DFT results

When VCuAu2 [#119] is calculated with DFT (PBEsol) (remark: not the ground state), the elastic constant C12 is 154.4 GPa, the elastic constant C13 is 140.3 GPa, the elastic constant C33 is 206.1 GPa, the elastic constant C44 is 70.24 GPa, the largest spin moment on one atom is 1.854 μB and the Poisson's ratio (Hill average) is 0.362.